Computed values

According to r²SCAN+rVV10, TaPtTe$_3$ (tantalum platinum telluride) (P2$_1$/c) has a density of 9.75 g/cm³, an energy above competing phases of 35 meV/atom, a cohesive energy of 4.83 eV/atom and a states at Fermi level of 0.27 per eV per atom. At the DFT (r2SCAN) level, Ba$_2$OsO$_3$N (Immm) shows a density of 8.24 g/cm³, an energy above competing phases of 72 meV/atom, a cohesive energy of 5.51 eV/atom and a states at Fermi level of 0.33 per eV per atom. According to hybrid DFT (HSE06), Ba$_3$Mn$_2$As$_2$Te$_2$ (Pnma) has a calculated least direct gap of 1.90 eV and a calculated band gap with spin-orbit coupling of 1.82 eV. According to DFT (r2SCAN), CuScO (P-3) has an energy of formation of -2.1 eV per atom. According to r²SCAN+rVV10, Ba$_2$SmMgN$_3$ (barium samarium magnesium nitride) (P2$_1$) (remark: 4f moments left out) has a net moment of 0.0 μB per atom. According to DFT (r2SCAN), SrO (strontium oxide) (P4/nmm) has an energy of formation of -2.7 eV per atom. As measured, SrO (NaCl type, Fm-3m) has a formation enthalpy of -592 kJ/mol (298 K). According to HSEsol, Li$_2$Zr$_2$IrPtAlSn (R3m) has a net moment of 0.0 μB per atom. According to DFT (r2SCAN), BaAl$_2$ZrO$_6$ (barium aluminum zirconium oxide) (Pbcn) has a volume of 13 Å³ per atom. At the DFT (r2SCAN) level, Fe$_2$Al$_5$Ge$_3$ (iron aluminum germanide) (R-3m) shows a largest atomic moment of 2.04 μB, a magnetisation of 0.32 T, a size of the spin polarisation at Fermi level of 17 % and a lead of parallel spins over the best other order of 155 meV per magnetic atom. At the DFT (r2SCAN) level, CoAl2 (C2/c) (no spin) shows an energy of formation of -0.3 eV per atom. According to r²SCAN+rVV10, Mn$_2$TeCl$_2$ (Ibam) has a largest atomic moment of 4.19 μB, a magnetisation of 0.00 T and a lead of parallel spins over the best other order of -91 meV per magnetic atom. According to r²SCAN+rVV10, PdTe$_6$O$_{13}$ (01-12) (R-3) has a surface energy of 0.7 J/m².